Calculated properties

When BaRhAl4Si2 [P4/mmm] is calculated with r²SCAN, the electric field gradient Vzz at Ba is 4.67 ×10²¹ V/m², the barium electric field gradient (EFG) asymmetry parameter is 0.00, the absolute value of eQV_zz/h at the barium nucleus is 26.7 MHz, the highest nuclear quadrupole resonance frequency of barium is 13.3 MHz, the electric field gradient Vzz at Rh is -4.15 ×10²¹ V/m² and the rhodium electric field gradient (EFG) asymmetry parameter is 0.00.
When SrLaY2S4 [P2/m] is calculated with r²SCAN, the electric field gradient Vzz at Sr is -1.32 ×10²¹ V/m², the strontium electric field gradient (EFG) asymmetry parameter is 0.48, the absolute value of eQV_zz/h at the strontium nucleus is 9.75 MHz, the highest nuclear quadrupole resonance frequency of strontium is 1.59 MHz, the electric field gradient Vzz at La is -2.68 ×10²¹ V/m² and the lanthanum electric field gradient (EFG) asymmetry parameter is 0.30.
When RaAl2O(BO3)2 [R32] is calculated with r²SCAN, the electric field gradient Vzz at Ra is 3.18 ×10²¹ V/m², the radium electric field gradient (EFG) asymmetry parameter is 0.00, the electric field gradient Vzz at Al is -2.77 ×10²¹ V/m², the aluminum electric field gradient (EFG) asymmetry parameter is 0.00, the absolute value of eQV_zz/h at the aluminum nucleus is 9.81 MHz and the highest nuclear quadrupole resonance frequency of aluminum is 2.94 MHz.
When KRhZnH6 [P312] is calculated with r²SCAN, the electric field gradient Vzz at Zn is 9.61 ×10²¹ V/m², the zinc electric field gradient (EFG) asymmetry parameter is 0.00, the absolute value of eQV_zz/h at the zinc nucleus is 28.4 MHz, the highest nuclear quadrupole resonance frequency of zinc is 8.51 MHz, the electric field gradient Vzz at H is 1.06 ×10²¹ V/m² and the hydrogen electric field gradient (EFG) asymmetry parameter is 0.44.